{"formula": "SrCu2O2", "sg": "Fddd", "case": "Se_Cu defect, 1 out of 12", "xc": "mBEEF", "computed widest gap near the Fermi level [eV]": 1.619, "computed gap between filled and empty levels [eV]": 0.000, "experiment": "undoped SrCu2O2 (tetragonal, I41/amd): optical gap = 3.3 eV (direct, approximate)"}
{"formula": "In2SSeTe", "sg": "Cm", "xc": "rVV10", "lattice constant a [Å]": 6.978, "lattice constant b [Å]": 4.034, "lattice constant c [Å]": 9.767, "density [g/cm³]": 5.657, "mean distance to the nearest neighbour [Å]": 2.802, "β of the conventional cell [°]": 90.04}
{"formula": "MgHf2C (11-20)", "sg": "R3m", "case": "8.1 Å thick layer", "xc": "HISS", "density of states within about 0.2 eV of the Fermi level [states/eV per atom]": 0.423}
{"formula": "Mn2Pt6Ni", "sg": "Fmmm", "xc": "DFT-r2SCAN", "remark": "not the ground state", "magnetic moment [μB/atom]": 1.1}